Q: What does N12 give for purple gold (AuAl2)?
A: The N(E) within ~0.4 eV of EF is 0.288 states/eV per atom.

Q: What does PBEsol give for Si2C (disilicon carbide) [I4_1/amd, no. 141]?
A: The N(E) within ~0.4 eV of EF is 0.242 states/eV per atom.

Task: estimate the PBEsol result for BaAgSbSe3 [P2_1/m, no. 11].
Answer: Hill-averaged shear modulus GH 20.90 GPa, Young's modulus (Voigt–Reuss–Hill average) 53.33 GPa, Voigt-Reuss-Hill Poisson ratio ν_VRH 0.276, longitudinal sound velocity vl (polycrystalline) 3.311 km/s and polycrystalline transverse sound velocity 1.842 km/s

Q: What does MACE-MPA-0 (machine-learned potential) give for Y4AlSe2 [Cmcm, no. 63]?
A: The lowest optical-branch frequency at the BZ center (negative for an imaginary mode) is -45.75 cm⁻¹.

Q: What does PET-OMat-S (machine-learned potential) give for a neutral Sr vacancy in Sr2SnO4 [Pbam] (28-atom cell, from the pure elements)?
A: The formation energy is 8.00 eV.

Q: What does r2SCAN give for the (010) surface of Ca3Ga4Al2 [C2/m] (8.8 Å film)?
A: The specific surface energy is 1.06 J m⁻².

Q: What does HSE06 give for SrCa2O3 [P-3m1, no. 164]?
A: The calculated band gap is 5.00 eV.

Q: What does HSE06 give for Y7TaIr6Au2 [Imm2, no. 44] (long dopant–dopant distance) (remark: doubtful: it includes the strain energy of another functional's geometry)?
A: The E_int of the pair (< 0 for attraction) is -0.420 eV.